{"formula": "β-gallium sesquioxide", "case": "Ga_i–N_O, charge +2, on the Ga site with 4 O at 1.84 to 1.87 Å and the O site with 3 Ga at 1.84 to 1.94 Å, atom: Ga with 1 N at 1.81 Å, 3 O at 1.85 to 1.90 Å and 1 Ga at 2.53 Å, part of the defect", "xc": "r2SCAN", "net Bader charge on Ga in the ground state [e]": 1.74}
{"formula": "indium monophosphide", "case": "Ru_In, N_defect = 1e20 cm^-3, charge state +1, free-carrier scattering omitted", "xc": "r2SCAN + T-matrix and Boltzmann transport", "remark": "this method missed its lab check on dopants that give free carriers; the defect's scattering is probably a little low", "300 K lattice thermal conductivity with phonon MFPs boundary-limited to 20 nm [W m⁻¹ K⁻¹]": 3.89, "300 K lattice thermal conductivity with phonon MFPs boundary-limited to 100 nm [W m⁻¹ K⁻¹]": 8.86, "300 K lattice thermal conductivity with phonon MFPs boundary-limited to 1000 nm [W m⁻¹ K⁻¹]": 19.5}